Task: estimate the hybrid DFT (HSE06) result for interstitial hydrogen in amorphous indium gallium oxide (In:Ga = 1:1) (remark: a learned potential made the glass; not checked against measurements; in r2SCAN it would probably ionise first at some sites).
Answer: standard deviation over sites of the lowest single-hop barrier (charge -1, H moves among the metals) 0.28 eV